Computed values

m-ZrO2, tantalum substituting for zirconium by HSE06 (remark: a lower state may be missing; this method missed its lab check on levels) -> emission width at 300 K (hole capture at charge 0) 0.65 eV